We ran r2SCAN+rVV10 on InGaZnO4(11-20) (R3m) grown on AlF3(01-12) (R-3c) and found that its W_sep is 0.711 J/m^2, its shortest film–substrate distance is 1.80 Å and its interfacial dipole shift is -2.69 eV.
We ran r2SCAN+rVV10 on CuAl2(101) (I4/mcm) grown on WC(10-11) (P-6m2) and found that its W_sep is 3.47 J/m^2, its shortest film–substrate distance is 2.06 Å and its work function of the film minus that of the substrate is 0.462 eV.